DFT-r2SCAN gives NaS2Th (space group R-3m) a density of 5.55 g/cm³, an energy above competing phases of 81 meV/atom, a cohesive energy of 5.10 eV/atom and a states at Fermi level of 0.67 per eV per atom. r2SCAN+U gives CrFLi3O3 (space group Pm-3m) a volume of 7.5 Å³ per atom. r2SCAN+rVV10 gives Sc2HfSe4 (space group Pm) an energy of formation of -1.77 eV per atom. DFT-PBE predicts that AcBIr (space group Cmce) has a net moment of 0.00 μB per atom. r2SCAN+rVV10 gives Cs3HgH4Cl (space group I4/mcm) a density of 4.26 g/cm³ and a cohesive energy of 2.18 eV/atom. isotropic Eliashberg theory in PBEsol gives ordered Ta0.5Nb0.5 (space group Cmmm) a superconducting temperature by isotropic Eliashberg theory of 10.9 K. optB86b-vdW predicts that Ga(NH3)2F3 (space group C2/m) has a net moment of 0.00 μB per atom. DFT-HSE06 gives H2KO4P (space group Fdd2) a calculated least direct gap of 7.42 eV. As measured, H2KO4P (I-42d) has a band gap of 6.95 eV (298 K). DFT-HSE06 predicts that H2Mg2Te (space group P-3m1) has a calculated least direct gap of 3.34 eV, a density of 3.51 g/cm³ and an energy above competing phases of 178 meV/atom. PBEsol with the coupling to phonons gives PdBiPo (space group P213) a Sommerfeld coefficient γ of 4.44 mJ/(mol K²). DFT-PBEsol gives tetragonal BaNi2P4 a calculated band gap of 0.00 eV. DFT-r2SCAN gives H2PdSr (space group P4/mmm) a density of 5.97 g/cm³, an energy above competing phases of 31 meV/atom, a cohesive energy of 3.22 eV/atom and a states at Fermi level of 0.24 per eV per atom.